{"formula": "clean (0001) facet of Ru", "case": "reaction Hf(OtBu)4 → Hf(OtBu)3* + OtBu* (Hf(OtBu)4 = tetrakis(tert-butoxo)hafnium) at a full inhibitor layer of (dimethylamino)trimethylsilane (bound by SiMe3(NMe2) → SiC5H14N* + ½ H2; 1.9 per nm²), 1.57 nm² cell", "xc": "r2SCAN+rVV10", "remark": "not checked against measurements; from a constrained structure, not a true saddle; the inhibitors move aside, over an unknown barrier", "transition-state energy relative to the separated reactants [eV]": 2.51, "activation barrier relative to the adsorbed state [eV]": 2.97, "change in transition-state energy on inhibition, inhibited minus uninhibited, most favourable site on each surface [eV]": 4.95}
{"formula": "indium gallium zinc oxide", "sg": "P2/m, no. 10", "case": "pair made of an Al dopant on a Ga site and an O-site vacancy, with its cations ordered, on the O site with 1 Ga + 3 In neighbours at a mean 2.15 Å, net spin 0 μB at charge +2 and 1 μB at charge +1", "xc": "HISS + one-dimensional multiphonon theory with HSE06 coupling", "remark": "one charge is never the lowest (negative U); the pair isn't bound at some charges; from an extrapolated curve; near or past the s-wave limit, so it only shows fast capture; such values missed their lab check badly, and real capture can be far faster", "direct multiphonon electron capture cross-section at 300 K, charge state +2 [cm²]": 6.6e-13}
{"formula": "gaseous InMe2(vinyl)", "case": "name: dimethyl(vinyl)indium", "xc": "ωB97X-D3(BJ)", "shortest In–C bond length (central atom to ligand) [Å]": 2.137, "longest In–C distance from the central atom to a ligand [Å]": 2.148, "smallest C–In–C valence angle [degrees]": 117, "maximum C-In-C angle [degrees]": 122}
{"formula": "SiHCl₃ + CH₃OH → SiCl₃OCH₃ + H₂ (gas-phase protonolysis)", "xc": "transition-state theory with Eckart tunneling on ωB97M-V//ωB97X-D3(BJ)", "remark": "this method missed its lab check on rates", "log₁₀ of the rate coefficient in cm³ molecule⁻¹ s⁻¹ at 100 °C in the high-pressure limit": -30.1, "log₁₀ of the rate coefficient in cm³ molecule⁻¹ s⁻¹ at 200 °C in the high-pressure limit": -26.9, "log₁₀ of the rate coefficient in cm³ molecule⁻¹ s⁻¹ at 300 °C in the high-pressure limit": -24.7, "log₁₀ of the rate coefficient in cm³ molecule⁻¹ s⁻¹ at 400 °C in the high-pressure limit": -23.1}
{"formula": "SiO2 on Si(001) under 1.5% biaxial tension", "case": "O atom (bonded to 2 Si at 1.60 to 1.62 Å with an angle of 149°; 4.3 Å from the defect's centre; 4.2 Å into the amorphous SiO2 from the interface) at interstitial H (charge -1; 5.3 Å into the amorphous SiO2 from the interface) in a stack", "xc": "r2SCAN ΔSCF on HSE06 geometries", "remark": "atoms' shifts narrowly missed their lab check; one small model of the interface", "O 1s chemical shift relative to the same atom in the absence of the defect [eV]": -0.53}
{"formula": "cubic boron nitride", "case": "C dopant on a N site, charge -1, no free-carrier scattering, 1e20 defects/cm³", "xc": "PBEsol (partly with r2SCAN force constants) + T-matrix and Boltzmann transport", "remark": "the same calculation in r2SCAN missed its lab check on dopants that give free carriers; the defect's scattering is probably a little low", "κ_lat(200 K) [W/m-K]": 1690, "κ_lat(400 K) [W/m-K]": 626, "κ_lat(600 K) [W/m-K]": 436}
{"formula": "intermetallic MgAg₂Zn", "sg": "Fm3̄m, no. 225", "xc": "RPBE", "remark": "not checked against measurements", "λ_e-ph": 0.362, "transport electron-phonon coupling constant λ_tr": 0.357, "logarithmic mean phonon energy, ω_log [meV]": 9.30}
{"formula": "diamond (carbon)", "case": "Si hopping between interstitial positions, path: the lowest for long-range travel, charge 0", "xc": "PBEsol", "remark": "a change of spin could lower the barrier; the same calculation in r2SCAN missed its lab check", "activation volume for migration (positive when the barrier increases with pressure) [Å3]": -1.4, "strain derivative of the migration barrier for biaxial strain in the (001) plane (tensile positive), minimum over orientations [meV/%]": 32, "highest slope of migration energy vs. tensile biaxial strain in the (001) plane among hop orientations [meV/%]": 122, "lower limit over orientations of the slope of hopping barrier versus tensile strain, uniaxial loading along [110] [meV/%]": -244, "max. dE_m/dε over orientations (uniaxial stress ∥ [110], tensile ε > 0) [meV/%]": 299}
{"formula": "gas-phase reaction RuCp2 + Si(NH2)4 → Ru(NH2)Cp + Si(NH2)3(cyclo[CHCHCHCHCH])", "case": "second reactant: a molecular model of an amino group; surface modeled: silicon nitride", "xc": "ωB97X-D3(BJ)", "Ru-N bond length in the first product (bond formed by the reaction) [Å]": 1.90, "Mayer bond order (MBO) of the newly formed Ru–N bond in the first product": 0.90, "charge on Ru in the first product from Hirshfeld population analysis [e]": 0.33, "distance between the newly bonded Si and C atoms in the second product [Å]": 1.91, "Mayer bond order of the new Si-C bond in the second product": 0.92, "Hirshfeld charge on Si in the second product [e]": 0.45}
{"formula": "O atom transfer from adsorbed CO₂ to the Si-terminated NbSi₂(101̄2) surface, leaving CO*", "xc": "RPBE//rev-vdW-DF2", "remark": "the surface itself rearranges; the reactant is unbound in this method, so this means little", "intrinsic activation energy of the surface step, from the adsorbed reactant [eV]": 0.32}
{"formula": "gaseous RhH(CO)2⁻", "case": "doublet, anion of: dicarbonylhydridorhodium", "xc": "ωB97X-D3(BJ)", "Hirshfeld charge q(Rh) [e]": -0.16, "Hirshfeld charge q(H) [e]": -0.25, "least positive Hirshfeld partial charge among the CO ligands [e]": -0.32, "most positive stockholder (Hirshfeld) charge on a single carbon monoxide ligand [e]": -0.27, "Rh Hirshfeld spin population": 0.66, "H Hirshfeld spin population": 0.06}
{"formula": "gaseous In(NMe2)2", "xc": "ωB97M-V//PBE0-D3(BJ)", "multiplicity of the most stable spin state": 2}